The (11-20) facet of ScTiSnN (P63mc, no. 186) (7.9 Å thick) was studied in GGA-PBEsol, where its N(E) within ~0.2 eV of EF equals 0.591 states/eV per atom. Within r²SCAN, the (110) facet of PdCuZnAl (P4mm, no. 99) (6.4 Å thick) (remark: doubtful) is found to have a N(E) within ~0.2 eV of EF of 0.377 states/eV per atom. The (100) surface of BaRh2GaAs (I4mm) (6.3 Å film) was studied in MVS, where its N(E) within ~0.2 eV of EF equals 0.645 states/eV per atom. Within LDA, a thin (101)-oriented layer of Y3Rh2Sn (≈10-Å-thick layer with the outermost Rh substituted by Pt, indices in the ordered crystal's lattice basis) is found to have a N(E) within ~0.2 eV of EF of 0.688 states/eV per atom. Within r²SCAN, the (100) facet of CoVS3 (P21/m, no. 11) (17.5 Å thick) (remark: doubtful: the average over energy may be far from the value at the Fermi level itself, and can even change the other way) is found to have a N(E) within ~0.2 eV of EF of 0.543 states/eV per atom. Within GGA-PBEsol, the (11-20) facet of HfTi2MoN4 (P-3m1, no. 164) (5.9 Å thick) (remark: doubtful: the cells may differ in a second way, such as a distortion that only some of them made, so their differences needn't come from the stated change) is found to have a N(E) within ~0.2 eV of EF of 0.469 states/eV per atom. Within r²SCAN, Sc2CuGa2 (C2/m, no. 12) is found to have a N(E) within ~0.2 eV of EF of 0.519 states/eV per atom. Within r²SCAN, the (11-20) facet of Sc2InSe (P63/mmc, no. 194) (5.4 Å thick) is found to have a N(E) within ~0.2 eV of EF of 0.843 states/eV per atom. Within r²SCAN, the (11-20) facet of O3-type NaTiS2 (3.5 Å thick) is found to have a N(E) within ~0.2 eV of EF of 1.253 states/eV per atom. Pt2Ni5 (C2/m) was studied in r²SCAN, where its N(E) within ~0.2 eV of EF equals 1.115 states/eV per atom, its spin polarization near the Fermi level equals -75.39 % and its largest atomic spin magnetic moment equals 0.867 Bohr magnetons. The (001) surface of Ir2Ni (I4/mmm) (16.2 Å film) was studied in vdW-DF3-opt1, where its N(E) within ~0.2 eV of EF equals 1.471 states/eV per atom. Within GGA-PBEsol, the (110) surface of TaCuZn2 (P4mm) (5.9 Å film) is found to have a N(E) within ~0.2 eV of EF of 0.452 states/eV per atom. The (110) surface of Nb3Rh (Fm-3m) (9.0 Å film) was studied in LDA, where its N(E) within ~0.2 eV of EF equals 0.920 states/eV per atom. A 2D sheet of HfTa2Te6 (C2/m, no. 12) (layer number N = 1) was studied in r2SCAN+D3(BJ), where its N(E) within ~0.2 eV of EF equals 0.606 states/eV per atom. The (0001) facet of CoNi2Al4 (R-3m, no. 166) (12.9 Å thick) was studied in GGA-PBEsol, where its N(E) within ~0.2 eV of EF equals 0.196 states/eV per atom. Mg2GaAl2 (P2/m, no. 10) was studied in r²SCAN, where its N(E) within ~0.2 eV of EF equals 0.362 states/eV per atom.